## supported Au_5 cluster on bare TiN(111), Ti-terminated, lowest-energy structure found, unreacted with the surface
PBEsol results
remark: the same calculation in r2SCAN+rVV10 missed its lab check; includes a change of the slab's own moment; the slab's magnetism may be an artefact
energy per metal atom referenced to the bulk phase of the metal: -0.88 eV
cluster binding energy per atom with respect to atoms in vacuum (> 0 if bound): 4.61 eV
fragmentation energy into adsorbed clusters of 3 and 2 atoms: 0.14 eV